DFT results

| Formula | System | Method | Remark | Infrared intensity I⊥ (per cell, field perpendicular to the surface plane) [km/mol] |
|---|---|---|---|---|
| (101) surface of α-cristobalite SiO2 with 4.9 Q³ silanols/nm² | band of the bend of OH bonded to Hf and Si (one mode per cell) at the reacting site after the step O-HfCl3* + H2 → O-HfHCl2* + HCl (earlier: HfCl4 binds at O-H and loses Cl as HCl), 1.6 nm² cell | GGA-PBEsol | not checked against measurements; the product may have lower forms | 96 |